{"formula": "clean (-111) facet of m-ZrO2", "case": "band of the Hf-Cl stretch of Cl bonded to Hf (one mode per cell) at the reacting site before the step HfCl3* → HfCl2* + Cl* (earlier: HfCl4 dissociates at its bond to Cl), 1.3 nm² cell", "xc": "GGA-PBEsol", "⟨d⟩ of the stretching bonds [angstrom]": 2.314}
{"formula": "(101)-oriented alpha-cristobalite SiO2 with 4.9 Q3 Si-OH surface sites per nm²", "case": "band of the O-C stretch of CH2 bonded to C and O (mixed with the rock of CH3 bonded to C; the 2nd highest in wavenumber of 3 such; one mode per cell) at the reacting site after the step O-H* + Hf(OEt)4 → O-Hf(OEt)3* + EtOH, 1.6 nm² cell", "xc": "r2SCAN+rVV10", "remark": "the product may have lower forms", "⟨d⟩ of the stretching bonds [angstrom]": 1.415, "longitudinal Cartesian force constant between the bonded atoms [eV/Å²]": 19.6, "portion of the band attributable to the stated motion [%]": 42}
{"formula": "bare Mo(110)", "case": "band of the antisymmetric C-H stretch of CH3 bonded to Mo and Si (2 modes per cell) at the reacting site after the step SiHMe3 → SiMe3* + H*, 1.1 nm² cell", "xc": "r2SCAN+rVV10", "remark": "the product may have lower forms", "⟨d⟩ of the stretching bonds [angstrom]": 1.094, "longitudinal Cartesian force constant between the bonded atoms [eV/Å²]": 30.2}
{"formula": "bare Ru(0001)", "case": "band of the Si-H stretch of SiH bonded to three Ru (one mode per cell) at the reacting site after the step SiH3(NiPr2) → SiH3* + NiPr2*, 1.0 nm² cell", "xc": "GGA-PBEsol", "remark": "the product may have lower forms", "⟨d⟩ of the stretching bonds [angstrom]": 1.503}
{"formula": "clean Ir(111) surface", "case": "band of the symmetric C-H stretch of CH3 bonded to C (the higher in wavenumber of 2 such; one mode per cell) at the reacting site before the step ZnEt* → Zn* + Et* (earlier: ZnEt2 dissociates at its bond to Et), 1.0 nm² cell", "xc": "rev-vdW-DF2", "⟨d⟩ of the stretching bonds [angstrom]": 1.105}
{"formula": "β-Si3N4(0001) functionalized with NH2 at 6.0/nm² and NH at 6.0/nm²", "case": "band of the antisymmetric N-H stretch of weakly hydrogen-bonded NH2 bonded to Si (5 modes per cell) at the reacting site after the step N-H* + MoF6 → N-MoF5* + HF, 1.5 nm² cell", "xc": "r2SCAN+rVV10", "remark": "other bonds also changed, which the equation doesn't show; the product may have lower forms", "⟨d⟩ of the stretching bonds [angstrom]": 1.010, "longitudinal Cartesian force constant between the bonded atoms [eV/Å²]": 42.3, "H-bond length, H to F or N [angstrom]": 2.38}
{"formula": "hydroxylated α-Al2O3(0001) surface with 15.3 bridging OH groups per nm²", "case": "band of the Al-O stretch of OH bonded to two Al and Hf (one mode per cell) at the reacting site before the step O-HfCl3* + H2O → O-HfCl2(OH)* + HCl (earlier: HfCl4 binds at O-H and loses Cl as HCl), 1.4 nm² cell", "xc": "rev-vdW-DF2", "⟨d⟩ of the stretching bonds [angstrom]": 1.870}
{"formula": "otherwise clean Si(001)-2×1 with a top layer of Ge", "case": "band of the Ge-H stretch of GeH bonded to Ge and two Si (one mode per cell) at the reacting site after the step SiH2* → SiH* + H* (bridging neighbouring atoms of two dimers in one row (Ge and Ge)), 2.4 nm² cell", "xc": "GGA-PBEsol", "remark": "the product may have lower forms", "⟨d⟩ of the stretching bonds [angstrom]": 1.550}